| formula | space group | case | theory | remark | result |
|---|---|---|---|---|---|
| orthorhombic Cu3LaBa2O7 | - | +0.8% biaxial strain parallel to (001) | r²SCAN | doubtful | DOS near EF (about ±0.4 eV) 0.296 states/eV per atom |
| monoclinic Pd3TiSi3Ge | Pm, no. 6 | - | PBEsol | - | DOS near EF (about ±0.2 eV) 0.517 states/eV per atom |